We ran DFT (PBEsol) on Ba1 O6 Sr1 Ti2 (I4mm) (-2% uniaxial strain along [100]) and found that its conduction-band effective mass is 0.56 m₀.
When N2 Si1 Zn1 (P3m1) is calculated with DFT-LDA (remark: doubtful), the conduction-band effective mass is 0.34 m₀.
We ran revTPSS on N8 Si3 Sn3 (Pm) (+1.2% biaxial strain in the (010) plane) and found that its conduction-band effective mass is 0.27 m₀.
We ran PBE+D4 on InGaSeTe (R3m) (remark: doubtful: the gap is so narrow that the bands may be inverted) and found that its conduction-band effective mass is 0.06 m₀.
When O6 Pb2 Sn1 Ti1 (Pmm2) (+2.25% shear strain between [100] and [010]) is calculated with r2SCAN meta-GGA, the conduction-band effective mass is 0.79 m₀.
When 8H-ZnS (-2% biaxial strain in the (0001) plane) is calculated with DFT (PBEsol), the conduction-band effective mass is 0.17 m₀. As measured, unstrained ZnS (phase not stated) has an electron mass of 0.27 m_e (300 K, zincblende and wurtzite not distinguished).
We ran DFT (PBE) on Ga2YN3 (Immm) and found that its conduction-band effective mass is 0.11 m₀.
When AuBiTe2O8 (P2) is calculated with DFT (PBEsol), the conduction-band effective mass is 0.71 m₀.